rev-vdW-DF2 gives ZrCl4 on the bare cobalt (0001) surface (undissociated, 1.19 molecules/nm²) a shortest Zr-Co bond length between adsorbate and surface of 2.26 Å.
vdW-DF2 gives ZrCl4 adsorbed on bare CoSi2(111), ending in a Si-Co-Si trilayer (coverage 0.91 per nm², intact) (remark: at best metastable, as a reacted form is lower in r2SCAN+rVV10) a shortest Zr-Co bond length between adsorbate and surface of 2.80 Å.